We ran GGA-PBE on Zn2SSe (P-4m2) (+3% biaxial strain in the (001) plane) and found that its lattice parameter a is 4.073 angstrom, its unit-cell edge length c is 5.394 angstrom, its ρ is 4.487 g/cm^3, its mean nearest-neighbor separation is 2.423 angstrom, its minimum first-shell coordination distance d_min of Se is 2.482 angstrom and its maximum first-shell Se–neighbour separation r_max is 2.482 angstrom.
We ran PBE+D3(BJ) on W2MoReTe8 (Pm) (+0.8% uniaxial strain along [100]) and found that its lattice parameter a is 6.346 angstrom, its lattice constant b is 3.440 angstrom, its unit-cell edge length c is 13.57 angstrom, its ρ is 9.407 g/cm^3, its mean nearest-neighbor separation is 2.719 angstrom and its minimum first-shell coordination distance d_min of W is 2.708 angstrom.
When Sm3Ni4Si4 (I-43m) is calculated with GGA-PBE, the lattice parameter a is 7.227 angstrom.
When Cd4SSe3 (Cm) (+1% uniaxial strain along [010]) is calculated with GGA-PBEsol, the lattice parameter a is 15.65 angstrom, the lattice constant b is 4.294 angstrom, the unit-cell edge length c is 7.324 angstrom, the ρ is 5.484 g/cm^3, the mean nearest-neighbor separation is 2.578 angstrom and the minimum first-shell coordination distance d_min of Cd is 2.536 angstrom.
When InAlPAs (Pmm2) (at 1 GPa) is calculated with GGA-PBE, the lattice parameter a is 4.087 angstrom, the lattice constant b is 4.117 angstrom, the unit-cell edge length c is 5.815 angstrom, the ρ is 4.204 g/cm^3, the mean nearest-neighbor separation is 2.463 angstrom and the minimum first-shell coordination distance d_min of In is 2.564 angstrom.
We ran GGA-PBEsol on MnZnO2 (P3m1) (-0.8% uniaxial strain along [1-100]) (remark: not the ground state) and found that its lattice parameter a is 3.282 angstrom, its unit-cell edge length c is 10.66 angstrom, its ρ is 5.059 g/cm^3, its mean nearest-neighbor separation is 2.003 angstrom, its minimum first-shell coordination distance d_min of O is 1.982 angstrom and its maximum first-shell O–neighbour separation r_max is 2.044 angstrom.
We ran GGA-PBEsol on SnSi6Ge7 (R3) (-0.8% biaxial strain in the (0001) plane) and found that its lattice parameter a is 10.44 angstrom, its unit-cell edge length c is 9.783 angstrom, its ρ is 4.290 g/cm^3, its mean nearest-neighbor separation is 2.404 angstrom, its minimum first-shell coordination distance d_min of Ge is 2.383 angstrom and its maximum first-shell Ge–neighbour separation r_max is 2.609 angstrom.
We ran GGA-PBEsol on LiInCl4 (R-3m) (at 6 GPa) and found that its lattice parameter a is 4.882 angstrom, its unit-cell edge length c is 16.71 angstrom, its ρ is 3.807 g/cm^3, its mean nearest-neighbor separation is 2.341 angstrom, its minimum first-shell coordination distance d_min of Cl is 2.319 angstrom and its maximum first-shell Cl–neighbour separation r_max is 2.364 angstrom.
When NbW2Mo3C6 (P3m1) (+3% uniaxial strain along [11-20]) is calculated with r²SCAN, the lattice parameter a is 2.933 angstrom, the unit-cell edge length c is 16.98 angstrom, the ρ is 10.56 g/cm^3, the mean nearest-neighbor separation is 2.189 angstrom, the minimum first-shell coordination distance d_min of Mo is 2.161 angstrom and the maximum first-shell Mo–neighbour separation r_max is 2.240 angstrom.
We ran LDA on TiNiAl (Amm2) (+2% uniaxial strain along [010]) and found that its lattice parameter a is 7.774 angstrom, its lattice constant b is 5.026 angstrom, its unit-cell edge length c is 8.222 angstrom, its ρ is 5.523 g/cm^3, its mean nearest-neighbor separation is 2.446 angstrom and its minimum first-shell coordination distance d_min of Ni is 2.337 angstrom.
We ran GGA-PBEsol on SrPbTi2O6 (I-42m) (at 12 GPa) and found that its lattice parameter a is 5.406 angstrom, its unit-cell edge length c is 7.725 angstrom, its ρ is 7.157 g/cm^3, its mean nearest-neighbor separation is 2.054 angstrom, its minimum first-shell coordination distance d_min of O is 1.924 angstrom and its maximum first-shell O–neighbour separation r_max is 1.931 angstrom.
We ran PBE+U on GdAu4C4 (P42/nnm) and found that its lattice parameter a is 8.933 angstrom and its unit-cell edge length c is 4.357 angstrom.
We ran GGA-PBEsol on NiCu3Al3 (Cm) (-2.25% uniaxial strain along [010]) and found that its lattice parameter a is 8.738 angstrom, its lattice constant b is 3.029 angstrom, its unit-cell edge length c is 6.556 angstrom, its ρ is 6.331 g/cm^3, its mean nearest-neighbor separation is 2.478 angstrom and its minimum first-shell coordination distance d_min of Ni is 2.456 angstrom.
We ran GGA-PBEsol on Fe2PtPdNi4 (Pmmm) and found that its lattice parameter a is 3.611 angstrom, its lattice constant b is 3.627 angstrom, its unit-cell edge length c is 7.248 angstrom, its ρ is 11.33 g/cm^3, its mean nearest-neighbor separation is 2.556 angstrom and its minimum first-shell coordination distance d_min of Fe is 2.553 angstrom.
We ran GGA-PBE on Mg2Zn3S4Se (R3m) and found that its lattice parameter a is 3.955 angstrom, its unit-cell edge length c is 48.70 angstrom, its ρ is 3.413 g/cm^3, its mean nearest-neighbor separation is 2.401 angstrom, its minimum first-shell coordination distance d_min of S is 2.357 angstrom and its maximum first-shell S–neighbour separation r_max is 2.470 angstrom.
We ran GGA-PBEsol on rhombohedral NdOF (R-3m) (-4.5% biaxial strain in the (0001) plane) and found that its lattice parameter a is 3.735 angstrom, its unit-cell edge length c is 20.43 angstrom, its ρ is 7.236 g/cm^3, its mean nearest-neighbor separation is 2.319 angstrom, its minimum first-shell coordination distance d_min of O is 2.262 angstrom and its maximum first-shell O–neighbour separation r_max is 2.386 angstrom. When unstrained NdOF (phase not stated) is measured, the density is 6.69 g/cm³. When unstrained NdOF (rhombohedral, R-3m) is measured, a = 3.953, c = 19.7 Å (hexagonal axes).